- YZrMo4 (space group F-43m), neutral Mo vacancy, 24-atom cell, from the pure elements: r2SCAN+D3(BJ)-ATM E_f 3.3 eV
- cubic Rb2TiF6, neutral V_Ti center, 36-atom cell, from the pure elements: SevenNet-0 (machine-learned potential) E_f 18.2 eV
- Ag3PO4 (space group R3c), neutral V_Ag center, 32-atom cell, from the pure elements: r2SCAN meta-GGA E_f 0.8 eV
- TaW5Mo2 (space group I4/mmm), neutral Mo_Ta center, 32-atom cell, from the pure elements: GGA-PBEsol E_f 0.3 eV
- Co3AlSi5 (space group P-1), neutral Al vacancy, 36-atom cell, from the pure elements: PET-OMat-S (machine-learned potential) E_f 1.8 eV
- perovskite CsCaH3 (space group Pm-3m), neutral Li interstitial, 40-atom cell, from the pure elements: r2SCAN+D4 (remark: doubtful: it includes the strain energy of another functional's geometry) E_f 1.2 eV
- Zr2CrIr2CuAl2 (space group P-4m2), neutral Cr-on-Cu antisite, 32-atom cell, from the pure elements: r2SCAN meta-GGA E_f 0.3 eV
- RbPbAs (space group P63mc), neutral V_As center, 24-atom cell, from the pure elements: GGA-PBEsol (remark: doubtful: the cell, or its vacuum, may be too small for this result) E_f 1.3 eV
- Zr4TiNbN6 (space group P3m1), neutral V_N center (site 6 of 6), 48-atom cell, from the pure elements: HSE06 hybrid DFT (remark: doubtful: it includes the strain energy of another functional's geometry) E_f 3.1 eV
- SnGe3 (space group I-42d), neutral H_i center, 32-atom cell, Ge-rich: r2SCAN meta-GGA E_f 1.5 eV
- In5AsSb4 (space group Cm), neutral V_Sb center (site 2 of 4), 30-atom cell, from the pure elements: OFR2 (remark: doubtful: it includes the strain energy of another functional's geometry) E_f 2.5 eV
- Mg2ScCu (space group P4mm), neutral Cu-on-Mg antisite (12-fold site), 32-atom cell, from the pure elements: OFR2 (remark: doubtful: it includes the strain energy of another functional's geometry) E_f 0.5 eV